| Compound | Symmetry | System | measured | Method | Calculated bandgap [eV] |
|---|---|---|---|---|---|
| hexagonal Mg5Bi | No. 189 | (10-10) surface plane, 4.8 Å thick film | - | DFT-HSE06 | 0.0 |
| tetragonal ZrV2Ru3 | No. 123 | (110) surface plane, 6.3 Å thick film | - | DFT (LDA) | 0.0 |
| Ag2HgSnS4 | Pmn21 | - | band gap = 1.32 eV (wurtzite-stannite) | DFT-HSE06 | 1.1 |
| Tl2HSBr | - | (100) film, about 12 Å thick (on the ordered crystal's own axes), with In for the outermost Tl | - | HSEsol | 2.2 |